thermal ALD Ru on Ru(0001), pulse sequence Ru(C5H5)(CO)2(C2H5) → N2O (doses: 10 Pa for 2 s then 100 Pa for 10 s, with 5 s purges) was studied in a mean-field microkinetic model on rev-vdW-DF2 (worse than guessing on published processes) (remark: this model missed its lab check; the model has no sink for the precursor's carbon, so any that stays limits growth; no sign that the precursor is stable; rests on which adsorbates are assumed to crowd each other; the precursor may go on decomposing, so the real window may end far lower; the film may be impure), where its highest temperature of the ALD window (scanned from 50 to 400 °C) equals 400 °C.
thermal ALD of Rh on Rh(111) from Rh(EtCp)(CO)2, then O2, then CH3OH (doses: 10 Pa for 2 s then 100 Pa for 10 s then 100 Pa for 10 s, with 5 s purges) was studied in a mean-field microkinetic model on optB88-vdW//rev-vdW-DF2 (worse than guessing on published processes) (remark: this model missed its lab check; the model has no sink for the precursor's carbon, so any that stays limits growth; no sign that the precursor is stable), where its highest temperature of the ALD window (scanned from 50 to 400 °C) equals 400 °C.
Within a mean-field microkinetic model on r²SCAN+rVV10//rev-vdW-DF2 (worse than guessing on published processes), thermal atomic layer deposition of Ir on Ir(111) using Ir(CH2CHCH2)3, NH3 and H2, pulsed in that order (doses: 10 Pa for 2 s then 100 Pa for 10 s then 100 Pa for 10 s, with 5 s purges) (remark: this model missed its lab check; the precursor already loosens a ligand as it lands; the model has no sink for the precursor's carbon, so any that stays limits growth; no sign that the precursor is stable) is found to have a highest temperature of the ALD window (scanned from 50 to 400 °C) of 300 °C.